GaAlPSb (Pmm2, #25) by DFT-PBE => bulk elastic modulus 60 GPa
Sn3Si4Ge7 (R3m, #160) by PET-MAD-S 1.6 (machine-learned potential) => bulk elastic modulus 64 GPa
CaSc2Ge2 (P4mm, #99) by PET-OMAD-S (machine-learned potential) => bulk elastic modulus 38 GPa
CuAlTi2O6 (R3, #146) by DFT-PBE => bulk elastic modulus 186 GPa
Cs2NaYF6 (Fm-3m, #225), at the lattice parameters of Cs2NaBiF6 by PET-OMat-S (machine-learned potential) => bulk elastic modulus 24 GPa
PdAuSn8 (C222, #21) by DFT-PBEsol => bulk elastic modulus 65 GPa
Na3SbS4 (I-43m) by DFT-PBEsol => bulk elastic modulus 25 GPa
V2PtNiSi4 (Pm) by PET-OMat-S (machine-learned potential) => bulk elastic modulus 157 GPa
Li2CaMgP2O8 (P-3, #147) by DFT-PBE => bulk elastic modulus 92 GPa
Nb4W2C3 (C2/m) by PET-OMAD-S (machine-learned potential) => bulk elastic modulus 227 GPa
LaLuO3 (P3m1, #156) by DFT-PBEsol => bulk elastic modulus 137 GPa
Mg2BVO6 (R3, #146) by PET-MAD-S 1.6 (machine-learned potential) => bulk elastic modulus 135 GPa